compound, space group, experiment, functional, G [GPa], elastic modulus (E) [GPa], Poisson's ratio ν, mass density [g/cc], bulk modulus under hydrostatic loading [GPa], A^U
rhombohedral Pb₃Na₆P₄S₁₆, "R3m, no. 160", "Pb3Na6P4S16 (α (trigonal)): density 3.439 g/cm³ (173 K, from X-ray cell)", r2SCAN, 14.1, 35.6, 0.26, 3.41, 24.7, 0.12